Computed values

Task: estimate the DFT-r2SCAN result for a dilute La solute in LaAg35 (P-6m2).
Answer: volume change per dopant atom 18.9 Å^3